First-principles data

## the reaction CHCC* → CCC* + H* on Ru(10-15)
r2SCAN+rVV10//rev-vdW-DF2 results
remark: not checked against measurements
reaction energy (each species adsorbed separately): 0.29 eV